Calculated properties

## Co1 Ni4 Si4 Ti3 [Pm, No. 6], neutral nickel-site vacancy (site 4 of 4), 24 atoms per supercell
PBEsol results
average nearest-neighbor outward relaxation at the defect site: -0.017 Å
maximum host-atom displacement Δr_max: 0.088 Å

## Pt4 S1 Se7 [Pm, No. 6], iron-for-platinum substitution (site 3 of 3), site fraction 1/8
SevenNet-l3i5 (machine-learned potential) results
remark: doubtful: it includes the strain energy of another functional's geometry
substitution energy E_sub: 0.58 eV

## LaSi2NbO8 [I-4m2], Ge substituting for Si (site 1 of 2), 1 in 8
PBEsol results
cell length a: 6.898 Å
c: 6.010 Å
per-atom volume change ΔV/V_0: 1.034 %

## Al2 Ga1 In1 N4 [P-42m, No. 111]
HSE06@PBE results
calculated width of the largest electronic gap close to E_F: 3.107 eV
calculated ε(lowest unoccupied) − ε(highest occupied): 3.107 eV